Computed values

GGA-PBEsol run on MgSiO3 (magnesium metasilicate) (C2/m, No. 12) finished: electron effective mass = 0.39 m_e
AM05 run on Ag3TeS3Cl (R3m) finished: electron effective mass = 0.24 m_e
rVV10 run on GeBi2Te4 (R-3m, No. 166), 2D form, 1-layer slab finished: electron effective mass = 0.10 m_e
r²SCAN run on Rb4SeS (P4/mmm) finished: electron effective mass = 0.35 m_e
LDA run on ScGe2SbSe5 (P3m1, No. 156), 2D form, 1-layer slab finished: electron effective mass = 0.94 m_e
GGA-PBEsol run on Al5PAs3Sb (Cm, No. 8) (remark: doubtful) finished: electron effective mass = 0.32 m_e
GGA-PBEsol run on Na4K4O2ICl3 (Amm2, No. 38) (remark: doubtful: it relaxed to a cell whose proportions differ from the given one's by over 8%) finished: electron effective mass = 0.40 m_e
PW91 run on Pt2Ti2GeSi (R3m, No. 160) finished: electron effective mass = 0.54 m_e
GGA-PBEsol run on CdYRbAs2 (Cmc21, No. 36) (remark: doubtful) finished: electron effective mass = 0.33 m_e
GGA-PBEsol run on Pb2ZrTiO6 (I4/m) (remark: doubtful) finished: electron effective mass = 0.81 m_e
rev-vdW-DF2 run on 2H-molybdenum ditelluride finished: electron effective mass = 0.49 m_e
LDA run on CuI (copper(I) iodide) (P3m1, No. 156), 2D form, 3L finished: electron effective mass = 0.25 m_e
LDA run on alpha-PbO (P4/nmm) finished: electron effective mass = 0.32 m_e
GGA-PBEsol run on Ca2TiSnO6 (R3) finished: electron effective mass = 1.02 m_e
PBE+D4 run on Zn4CdO5 (Cm, No. 8) finished: electron effective mass = 0.07 m_e
mBJ run on Sn4Se5S3 (Cm, No. 8) finished: electron effective mass = 0.41 m_e
PBEsol+D3 run on ZnGeBr6 (R3, No. 146) finished: electron effective mass = 0.45 m_e
PBE+D3(BJ) run on Hf3S4Se2 (Cm, No. 8), 2D form, 2L (remark: doubtful) finished: electron effective mass = 0.40 m_e
LDA run on InAlSc3N5 (Imm2, No. 44) finished: electron effective mass = 0.31 m_e
r²SCAN+D3(BJ)-ATM run on As2SSeBrCl (Pm, No. 6) finished: electron effective mass = 0.41 m_e
PBEsol+D3(BJ) run on Mg2LiNaF6 (Amm2, No. 38) finished: electron effective mass = 0.57 m_e
LDA run on HfSSe (P3m1, No. 156) finished: electron effective mass = 0.43 m_e
r²SCAN+D3(BJ) run on rhombohedral Bi2Te3 (R-3m), sheet, 2 layers finished: electron effective mass = 0.10 m_e
SCAN run on CdCl2 (cadmium chloride) (R-3m, No. 166), 2D form, 2L finished: electron effective mass = 0.41 m_e